Calculated properties

## CH₃CH₂OH* → CH₃CHOH* + H* step on ruthenium(0001) carrying 3.1 preadsorbed N,N'-dimethylacetamidinate (Me-amd) ligands per nm², 1.59 nm² cell, Me-amd: N,N'-dimethylacetamidinate
harmonic transition-state theory on optB88-vdW//rev-vdW-DF2 results
remark: the same calculation in rev-vdW-DF2 missed its lab check on clean surfaces' barriers
log₁₀ of the forward rate constant kf (s⁻¹) at 200 °C: 1.0
log₁₀ of the forward rate constant kf (s⁻¹) at 300 °C: 2.9
log₁₀ of the forward rate constant kf (s⁻¹) at 400 °C: 4.3
common logarithm of the rate constant of the back reaction in s⁻¹ per site, at 300 °C and unit coverages: 7.4
log10 γ (reaction probability per gas-phase collision with the surface, no blocking by the layer, 300 °C): -9.0

## fluorinated bixbyite Y2O3(111), with 3.1 bridging F per nm², C atom (in C5HF6O2; bonded to H and 2 C) of reacted hexafluoroacetylacetone (enol) (split into C5HF6O2 (on Y) and H (on O)), coverage 0.52 per nm²
HSE06 ΔSCF on r²SCAN+rVV10 geometries results
remark: not checked against measurements; other products may be lower; less sure, as electrons probably drifted into a level that the hole pulls down
C 1s binding energy shift vs. C bound to H and 2 C in gaseous hexafluoroacetylacetone: -1.84 eV

## hydroxyl-covered anatase TiO₂(001) with a terminal OH density of 4.7 × 10¹⁴ cm⁻², surface Ti atom (bonded to 5 O, and to O of the adsorbate; 1.5 Å below the adsorbate-free surface's top heavy atom) beside intact adsorbed EtCOOH, coverage 0.78 per nm²
PBEsol ΔSCF on r²SCAN+rVV10 geometries results
remark: the real surface's full reconstruction is left out; less sure for a transition metal in a compound
Ti 2p3/2 chemical shift referenced to the substrate's own Ti 2p3/2 line: 0.19 eV

## amorphous oxide of In and Zn in the atomic ratio 1:3, Zn atom (with a share of the trapped electrons; neighbours O at 1.92, 1.95 and 2.33 Å; nearest metal In at 2.51 Å; 2.68 Å from the defect) at interstitial H (charge -1; as a hydroxyl; nearest metals Zn at 2.5 Å, Zn at 2.6 Å, Zn at 2.7 Å, Zn at 2.7 Å and In at 2.9 Å)
HSE06 on r²SCAN geometries results
remark: such values missed their lab check; a learned potential made the glass; it may ionize in a larger cell; metals trap two of the electrons, and in HSE06 such forms are almost never as stable as charge +1; includes a lasting rearrangement of the glass
⁶⁷Zn NQCC (C_Q): 31.6 MHz
EFG asymmetry parameter η: 0.46

## a shorted capacitor of polar (Pca21) HfO2 (001) between W(110) electrodes, 8 cation planes thick, bcc W strained to fit the film, abrupt single-domain model, polarization counted from cubic fluorite, with 1/2 N added for each outermost cation at its top interface, at the top electrode
r²SCAN+rVV10 results
remark: this method missed its lab check; includes any change in the interface's bonding
change in the interfacial barrier EC − EF on ferroelectric switching (P away from minus toward the electrode): 0.00 eV
screening length λ_eff: 0.000 Å

## CF₂ on GaN(101̄0) with each top-layer Ga capped by one F and each top-layer N by one H, coverage 1.01 per nm², intact
ωB97M-V//r²SCAN+rVV10 results
remark: not checked against measurements; at best metastable, as a reacted form is lower in r2SCAN+rVV10; a bond of the surface opens
energy of adsorption, negative when adsorption is favorable: -0.84 eV

## beta-Si₃N₄ (space group P6₃/m), Fe in an interstitial position, neutral, 2 unpaired electrons, 1e20 defects/cm³
r²SCAN + T-matrix and Boltzmann transport results
remark: this method missed its lab check; leaves out scattering by the defect's spin or reorientation; this method makes the pure crystal's conductivity far too high; rough, as an atom is too loosely held to be harmonic
mean phonon-defect scattering rate τ⁻¹ at 2 THz from the force-constant perturbation VK alone: 0.22 ns⁻¹
mean phonon-defect scattering rate τ⁻¹ at 3 THz from the force-constant perturbation VK alone: 1.8 ns⁻¹
mean phonon-defect scattering rate τ⁻¹ at 4 THz from the force-constant perturbation VK alone: 8.3 ns⁻¹
mean phonon-defect scattering rate τ⁻¹ at 6 THz from the force-constant perturbation VK alone: 86 ns⁻¹
mean phonon-defect scattering rate τ⁻¹ at 8 THz from the force-constant perturbation VK alone: 160 ns⁻¹
mean phonon-defect scattering rate τ⁻¹ at 12 THz from the force-constant perturbation VK alone: 130 ns⁻¹

## reaction Ru(chd)(CO)3* → Ru(chd)(CO)2* + CO* on Al-terminated RuAl(100) precovered with 16.1 H per nm², 1.61 nm² cell, chd: 1,3-cyclohexadiene
RPBE//rev-vdW-DF2 results
remark: the saddle has no imaginary mode on a rigid slab; the saddle is mainly another motion than the bond's breaking
activation energy from the adsorbed reactant: 0.77 eV
apparent activation energy relative to the gas-phase reactant: 0.78 eV
ΔEa,app (covered − clean), with gas-phase reference states: -0.15 eV

## Ti(cyclo[CCHCHCHCHCH]) adsorbed on Si/Ti-terminated C54-TiSi2(131) (axes a < b < c)
optB88-vdW//rev-vdW-DF2 results
remark: the same calculation in rev-vdW-DF2 missed its lab check
formation energy referenced to solid Ti and gas-phase CH₄ and H₂: 4.84 eV

## extra oxygen atom in an interstitial position near the SiO₂/SiC(112̄0) boundary (4H polytype), 7.4 Å into the 4H-SiC from interface 2, bonded to 1 C + 1 Si at charge 0, bonded to 4 Si at charge -2
HSE results
remark: one site in one model; this method missed its lab check
effective correlation energy U_eff at charge state -1: -1.82 eV

## an As vacancy with added H near the interface of pseudomorphic In0.5Ga0.5As on InP(001), 0.8 Å into the In0.5Ga0.5As from interface 1
HSE results
remark: one site in one model; its depth differs with its charge; not checked against measurements
binding energy Eb referenced to an isolated H atom, positive for a bound state, with the defect charge unchanged at +2: 2.94 eV
H BE w.r.t. isolated atom (Fermi level at In₀.₅Ga₀.₅As VB maximum, positive = bound): 2.44 eV

## amorphous InGaZnO4 of low density (4.75 g/cm³), H atom (nearest O at 0.973 and 2.36 Å; its O has Ga at 2.07 Å (which has 5 O), Zn at 2.15 Å (4 O), In at 2.32 Å (5 O)) at interstitial H (charge 0; as a hydroxyl; nearest metals Ga at 2.4 Å, Zn at 2.6 Å, In at 2.7 Å, Ga at 3.2 Å and Zn at 3.2 Å)
LAK on r²SCAN geometries results
remark: a learned potential made the glass; it may ionize in a larger cell
s-orbital spin population in the atom's PAW sphere: 0.000 electrons

## a-InGaZnO (In:Ga:Zn = 2:1:3), O atom (bonded to 2 In and 1 Zn; to 3 In and 1 Zn without the defect; 3.09 Å from the defect) at interstitial H (charge -1; as H on metal; nearest metals Zn at 1.7 Å, In at 1.9 Å, Zn at 2.9 Å, Zn at 3.4 Å and Ga at 3.5 Å)
LAK on r²SCAN geometries results
remark: such values missed their lab check; a learned potential made the glass; usually not the lowest form at this charge; includes a lasting rearrangement of the glass
C_Q(¹⁷O): 3.32 MHz

## zircon-type ZrSiO₄, B on the O site
r²SCAN results
net atomic charge of B from Bader analysis, defect charge state -2: -1.72 e
net atomic charge of B from Bader analysis, defect charge state -3: -1.99 e

## hydroxylated wurtzite ZnO(10-10), with 3.0 terminal OH, 3.0 bridging OH and 3.0 H2O per nm², Mo atom (in ClMoO2; bonded to 2 O and Cl, and to O of the surface) of reacted MoO2Cl2 (split into ClHMoO3 (with OH from the slab, with no bond to the surface) and Cl (on Zn)), coverage 0.75 per nm²
r²SCAN+rVV10 results
remark: other products may be lower
min. Mo-O bond distance: 1.68 Å
maximum bond distance r_max(Mo–O): 1.71 Å
bond distance R(Mo–Cl): 2.27 Å
d(Mo–O_surf): 1.83 Å
height h above the top non-H atom of the adsorbate-free slab: 2.2 Å

## gaseous Sn(MeCp)2, name: bis(methylcyclopentadienyl)tin
G0W0@ωB97X-D3(BJ)//ωB97X-D3(BJ) results
remark: not checked against measurements
ionisation energy of occupied level 20, counted from the highest, degenerate levels grouped: 26.4 eV